Relaxed structures from a DFT study of Ni substituting for Ru at the coincidence interface of RuAl(110) with O-terminated α-quartz SiO2(0001)

They can include metastable forms and reference structures, such as a clean host or a free molecule. Learned potentials proposed many of the starting structures, and made any amorphous part.

A periodic cell (Al66NiO72Ru65Si30, net moment 1.1 μB), relaxed in r2SCAN with the first 38 atoms held:
234
Lattice="0 8.4365 0 -14.9137 0 0 -0.4803 -0.4658 24.4985" pbc="T T T"
Si -7.204 1.386 21.048
Si -12.244 1.448 21.085
Si -4.684 5.603 21.059
Si -9.737 5.685 21.062
Si -2.287 1.564 21.209
Si -14.626 5.866 21.15
O -5.94 1.934 21.897
O -3.353 5.96 21.913
O -13.342 0.714 22.037
O -10.944 1.733 22.004
O -10.786 4.905 22.041
O -5.75 5.009 22.131
O -13.321 6.007 22.081
O -8.534 6.11 22.073
O -8.107 0.61 22.187
O -1.005 1.626 22.215
O -3.445 1.168 22.319
O -0.766 5.387 22.341
Al -2.356 5.418 23.339
Al -5.171 1.172 23.378
Al -14.395 1.254 23.397
Ru -10.044 3.383 23.498
Ru -6.549 3.363 23.513
Al -11.093 0.989 23.643
Al -8.234 5.227 23.639
Al -11.251 5.661 23.627
Ru -9.485 7.542 23.556
Ru -12.856 7.611 23.581
Ru -3.693 7.573 23.608
Al -8.305 1.555 23.715
Ru -0.801 3.388 23.709
Al -14.129 5.356 23.68
Ru -6.838 7.683 23.672
Al -2.236 1.227 23.808
Ru -3.743 3.349 23.796
Al -5.337 5.646 23.759
Ru -0.823 7.485 23.801
Ru -12.723 3.238 23.884
Ru -6.241 1.716 1.101
Ru -12.247 1.822 1.055
Ru -3.241 5.908 1.11
Ru -9.246 5.958 1.142
Ru -0.344 6.01 1.148
Ru -9.262 1.727 1.184
Ru -0.247 1.701 1.198
Ru -3.34 1.764 1.182
Al -7.767 3.842 1.165
Al -4.848 3.87 1.249
Ru -12.218 5.905 1.168
Ru -6.303 5.967 1.179
Al -10.741 8.048 1.156
Al -4.759 8.053 1.2
Al -1.739 3.82 1.298
Al -13.836 3.89 1.337
Al -10.623 3.869 1.32
Al -13.648 8.059 1.257
Al -7.781 8.067 1.259
Al -1.864 8.105 1.275
Al -13.691 1.731 3.326
Al -10.757 1.743 3.318
Al -7.735 1.718 3.291
Al -4.817 1.746 3.305
Al -1.791 1.728 3.3
Ru -12.23 3.845 3.339
Ru -3.292 3.837 3.312
Ru -6.296 3.857 3.294
Al -10.725 5.941 3.321
Al -4.756 5.947 3.272
Al -13.724 5.957 3.323
Al -7.789 5.969 3.311
Al -1.805 5.959 3.314
Ru -12.206 8.054 3.306
Ru -9.268 8.066 3.309
Ru -6.261 8.055 3.317
Ru -3.308 8.07 3.309
Ru -0.292 8.059 3.301
Ru -9.217 3.827 3.353
Ru -0.309 3.843 3.385
Ru -6.266 1.741 5.426
Ru -3.296 1.744 5.394
Ru -0.286 1.74 5.426
Al -10.776 3.837 5.433
Al -7.713 3.848 5.434
Al -1.831 3.848 5.444
Al -4.79 3.856 5.39
Ru -6.261 5.965 5.401
Ru -3.284 5.966 5.411
Ru -0.313 5.951 5.435
Al -13.751 8.051 5.395
Al -10.702 8.063 5.415
Al -7.787 8.068 5.412
Al -4.768 8.071 5.418
Al -1.78 8.075 5.383
Ru -12.237 1.703 5.472
Ru -9.246 1.757 5.456
Al -13.675 3.848 5.463
Ru -9.252 5.927 5.466
Ru -12.222 5.968 5.478
Al -10.773 1.73 7.54
Al -7.731 1.717 7.527
Al -4.742 1.756 7.536
Al -1.812 1.763 7.458
Ru -0.306 3.845 7.516
Ru -3.361 3.879 7.523
Al -13.764 5.917 7.526
Al -7.715 5.993 7.484
Al -4.775 5.987 7.485
Ru -12.268 8.043 7.548
Ru -6.268 8.08 7.508
Ru -3.222 8.077 7.489
Al -13.723 1.765 7.569
Ru -9.2 3.847 7.589
Ru -6.285 3.858 7.602
Al -10.733 5.939 7.572
Al -1.802 5.967 7.562
Ru -9.319 8.067 7.642
Ru -0.27 8.069 7.581
Ru -12.154 3.827 7.705
Al -4.704 8.196 9.416
Al -1.853 3.972 9.456
Ru -9.27 1.677 9.601
Al -13.93 3.824 9.63
Ru -9.101 6.03 9.624
Ni -6.236 5.974 9.558
Al -7.557 8.097 9.639
Ru -0.397 1.717 9.672
Ru -6.206 1.779 9.722
Ru -7.816 3.874 9.697
Al -4.791 3.885 9.704
Ru -12.333 5.845 9.684
Ru -13.608 8.049 9.672
Al -1.802 8.013 9.665
Ru -10.985 8.052 9.729
Ru -3.136 1.805 9.755
Ru -10.396 3.894 9.835
Ru -3.435 6.03 9.768
Ru -0.308 5.961 9.793
Ru -12.266 1.79 9.87
Al -7.791 1.825 11.529
Ru -12.204 3.621 11.497
Ru -9.254 7.904 11.476
Al -10.806 5.949 11.619
Al -4.799 6.754 11.6
Al -4.652 1.578 11.704
Al -1.468 2.599 11.728
Al -1.968 5.663 11.723
Al -7.617 5.924 11.736
Al -14.071 1.106 11.774
Al -13.604 6.297 11.937
Al -10.469 1.836 11.952
O -4.613 -0.02 12.667
O -2.255 3.988 12.661
O -6.263 6.726 12.762
O -14.473 8.016 12.796
O -8.901 2.423 12.877
O -7.592 4.61 12.869
O -13.535 4.651 12.868
O -11.967 6.666 12.929
O -14.913 2.379 12.964
O -10.434 0.403 13.07
O -4.539 2.669 13.063
O -1.816 6.653 13.14
Si -3.469 3.615 13.749
Si -8.396 3.658 13.828
Si -0.824 7.678 13.831
Si -5.724 7.906 13.772
Si -14.069 3.492 13.873
Si -11.239 7.736 13.932
O -6.823 0.543 14.264
O -1.673 0.539 14.336
O -4.183 4.953 14.31
O -9.649 4.407 14.546
O -12.922 2.685 14.716
O -12.354 0.101 14.783
O -14.988 4.312 14.918
O -10.227 6.956 14.937
O -2.731 2.876 14.982
O -7.447 3.007 14.974
O -15.045 7.003 15.128
O -5.029 7.28 15.08
Si -7.087 1.549 15.547
Si -12.344 1.471 15.64
Si -2.113 1.512 15.559
Si -9.68 5.608 15.643
Si -4.498 5.846 15.623
Si -14.67 5.613 15.833
O -10.835 1.759 16.152
O -13.105 5.672 16.218
O -8.181 5.832 16.215
O -5.728 1.654 16.398
O -0.8 1.884 16.406
O -3.123 6.055 16.436
O -8.312 1.009 16.455
O -3.204 0.851 16.555
O -5.636 5.206 16.582
O -13.261 1.21 16.939
O -10.636 5.174 16.87
Si -9.707 1.308 17.237
O -0.624 5.447 17.172
Si -7.069 5.408 17.323
Si -4.562 1.133 17.386
Si -12.113 5.423 17.468
Si -14.729 1.385 17.57
Si -2.16 5.555 17.628
O -10.124 -0.055 18.013
O -4.991 -0.253 18.077
O -7.472 4.04 18.089
O -2.614 4.095 18.116
O -0.366 -0.005 18.179
O -9.554 2.504 18.312
O -12.609 4.117 18.276
O -6.992 6.579 18.435
O -12.105 6.703 18.455
O -4.349 2.223 18.565
O -14.666 2.492 18.741
O -2.202 6.618 18.844
Si -3.548 3.439 19.245
Si -8.57 3.477 19.15
Si -6.028 7.63 19.185
Si -11.099 7.763 19.156
Si -13.64 3.559 19.385
Si -1.23 7.785 19.378
O -6.889 0.396 19.811
O -11.961 0.532 19.789
O -4.537 4.552 19.837
O -9.352 4.715 19.821
O -14.523 4.759 19.999
O -2.174 0.451 20.068
O -10.297 7.032 20.349
O -7.917 2.658 20.365
O -5.216 6.97 20.397
O -2.62 2.953 20.486
O -15.125 7.241 20.5
O -12.826 2.868 20.582
